DFT results

monoclinic HfO2 in P2_1/c, N–Li complex (N_O–Li_i), ground-state configuration in each charge state; DD-r2SCAN (remark: not checked against measurements); minimum principal component of the elastic dipole tensor for q = 0 (positive = expansive) -0.2 eV; middle principal value of the elastic dipole tensor Pij at q = 0 (positive = expands the crystal) 3.6 eV; elastic dipole tensor, max. principal value (q = 0, > 0 for expansion) 11.3 eV
Al in Fm-3m, Mo–vacancy pair (Mo_Al–V_Al), lowest-energy structure on the migration pathway; PBEsol (remark: this method missed its lab check); algebraically smallest eigenvalue of Pij, the elastic dipole tensor (positive if the crystal expands) -6.2 eV; median of the three elastic dipole tensor eigenvalues (positive when the crystal tends to expand) -5.3 eV; elastic dipole tensor, max. principal value (> 0 for expansion) -5.3 eV
theta-NTa, Ti–vacancy complex (Ti_Ta–V_Ta), lowest-energy structure on the migration pathway; PBEsol (remark: not checked against measurements); algebraically smallest eigenvalue of Pij, the elastic dipole tensor (positive if the crystal expands) -28.7 eV; median of the three elastic dipole tensor eigenvalues (positive when the crystal tends to expand) -5.9 eV; elastic dipole tensor, max. principal value (> 0 for expansion) -5.2 eV
corundum (Al2O3), aluminum–oxygen divacancy (V_Al–V_O), ground-state configuration in each charge state; HSEsol (remark: not checked against measurements); P_min (q = -1, EF at VBM), lowest principal value of the elastic dipole tensor Pij (P > 0 for expansion) 1.8 eV; intermediate principal component of the defect elastic dipole in charge state -1, Fermi energy at the valence-band maximum, positive for a defect that expands the host 5.5 eV; most positive principal value of the elastic dipole tensor for charge state -1, Fermi level pinned at the VBM (positive for an expansive defect) 13.5 eV
periclase (MgO), oxygen divacancy (V_O–V_O), ground-state configuration in each charge state; r2SCAN (remark: the supercell may bias an open shell's anisotropy; not checked against measurements); P_min (q = +1, EF at VBM), lowest principal value of the elastic dipole tensor Pij (P > 0 for expansion) 4.0 eV; intermediate principal component of the defect elastic dipole in charge state +1, Fermi energy at the valence-band maximum, positive for a defect that expands the host 5.0 eV; most positive principal value of the elastic dipole tensor for charge state +1, Fermi level pinned at the VBM (positive for an expansive defect) 5.5 eV
GaInO4Zn in P2/m, Si–vacancy complex (Si_Ga–V_In), ordered cations, ground-state configuration in each charge state; HSE06 (remark: the supercell may bias an open shell's anisotropy; not checked against measurements); P_min (q = -1, EF at VBM), lowest principal value of the elastic dipole tensor Pij (P > 0 for expansion) -5.7 eV; intermediate principal component of the defect elastic dipole in charge state -1, Fermi energy at the valence-band maximum, positive for a defect that expands the host -5.4 eV; most positive principal value of the elastic dipole tensor for charge state -1, Fermi level pinned at the VBM (positive for an expansive defect) 2.0 eV
c-Si, Al–Ga complex (Al_Si–Ga_Si), ground-state configuration in each charge state; DD-r2SCAN; P_min (q = -1, EF at VBM), lowest principal value of the elastic dipole tensor Pij (P > 0 for expansion) 0.5 eV; intermediate principal component of the defect elastic dipole in charge state -1, Fermi energy at the valence-band maximum, positive for a defect that expands the host 7.7 eV; most positive principal value of the elastic dipole tensor for charge state -1, Fermi level pinned at the VBM (positive for an expansive defect) 7.7 eV
β-Si3N4 in P63/m, Pd on Si's site, in its lowest form at each charge; DD-r2SCAN (remark: the supercell may bias an open shell's anisotropy; not checked against measurements); P_min (q = -2, EF at VBM), lowest principal value of the elastic dipole tensor Pij (P > 0 for expansion) 14.5 eV; intermediate principal component of the defect elastic dipole in charge state -2, Fermi energy at the valence-band maximum, positive for a defect that expands the host 23.6 eV; most positive principal value of the elastic dipole tensor for charge state -2, Fermi level pinned at the VBM (positive for an expansive defect) 31.2 eV
monoclinic O2Zr, Fe-on-Zr substitution (Fe_Zr), ground-state configuration in each charge state; DD-r2SCAN (remark: the supercell may bias an open shell's anisotropy; not checked against measurements); P_min (q = -2, EF at VBM), lowest principal value of the elastic dipole tensor Pij (P > 0 for expansion) -0.9 eV; intermediate principal component of the defect elastic dipole in charge state -2, Fermi energy at the valence-band maximum, positive for a defect that expands the host 0.4 eV; most positive principal value of the elastic dipole tensor for charge state -2, Fermi level pinned at the VBM (positive for an expansive defect) 8.9 eV
3C-CSi, interstitial La (La_i), lowest-energy structure on the migration pathway; PBEsol (remark: not checked against measurements); P_min (q = +3, EF at VBM), lowest principal value of the elastic dipole tensor Pij (P > 0 for expansion) 21.8 eV; intermediate principal component of the defect elastic dipole in charge state +3, Fermi energy at the valence-band maximum, positive for a defect that expands the host 38.3 eV; most positive principal value of the elastic dipole tensor for charge state +3, Fermi level pinned at the VBM (positive for an expansive defect) 41.8 eV
beta-Ga2O3 in C2/m, interstitial H, in its lowest form at each charge; HSE06 (remark: not checked against measurements); P_min (q = +1, EF at VBM), lowest principal value of the elastic dipole tensor Pij (P > 0 for expansion) 2.6 eV; intermediate principal component of the defect elastic dipole in charge state +1, Fermi energy at the valence-band maximum, positive for a defect that expands the host 2.7 eV; most positive principal value of the elastic dipole tensor for charge state +1, Fermi level pinned at the VBM (positive for an expansive defect) 4.5 eV
wurtzite AlN in P63mc, Zn on Al's site, in its lowest form at each charge; HSE06 (remark: not checked against measurements); P_min (q = -1, EF at VBM), lowest principal value of the elastic dipole tensor Pij (P > 0 for expansion) 0.0 eV; intermediate principal component of the defect elastic dipole in charge state -1, Fermi energy at the valence-band maximum, positive for a defect that expands the host 9.0 eV; most positive principal value of the elastic dipole tensor for charge state -1, Fermi level pinned at the VBM (positive for an expansive defect) 9.0 eV
α-quartz O2Si, Hg-on-Si substitution (Hg_Si), ground-state configuration in each charge state; HSE06 (remark: not checked against measurements); P_min (q = -2, EF at VBM), lowest principal value of the elastic dipole tensor Pij (P > 0 for expansion) 1.0 eV; intermediate principal component of the defect elastic dipole in charge state -2, Fermi energy at the valence-band maximum, positive for a defect that expands the host 3.6 eV; most positive principal value of the elastic dipole tensor for charge state -2, Fermi level pinned at the VBM (positive for an expansive defect) 10.7 eV
α-GaN, Ga-on-N antisite defect (Ga_N), ground-state configuration in each charge state; DD-r2SCAN (remark: not checked against measurements); P_min (q = -1, EF at VBM), lowest principal value of the elastic dipole tensor Pij (P > 0 for expansion) 18.3 eV; intermediate principal component of the defect elastic dipole in charge state -1, Fermi energy at the valence-band maximum, positive for a defect that expands the host 26.5 eV; most positive principal value of the elastic dipole tensor for charge state -1, Fermi level pinned at the VBM (positive for an expansive defect) 31.3 eV
C in Fd-3m, interstitial Ag (Ag_i), lowest-energy structure on the migration pathway; PBEsol (remark: a rival form or path lies close; the same calculation in r2SCAN missed its lab check); minimum principal component of the elastic dipole tensor for q = 0 (positive = expansive) 45.9 eV; middle principal value of the elastic dipole tensor Pij at q = 0 (positive = expands the crystal) 51.0 eV; elastic dipole tensor, max. principal value (q = 0, > 0 for expansion) 97.2 eV
hexagonal La2O3 in P-3m1, Al on La's site next to a vacancy of O, in its lowest form at each charge; r2SCAN (remark: not checked against measurements); P_min (q = +2, EF at VBM), lowest principal value of the elastic dipole tensor Pij (P > 0 for expansion) -13.0 eV; intermediate principal component of the defect elastic dipole in charge state +2, Fermi energy at the valence-band maximum, positive for a defect that expands the host -9.7 eV; most positive principal value of the elastic dipole tensor for charge state +2, Fermi level pinned at the VBM (positive for an expansive defect) 5.2 eV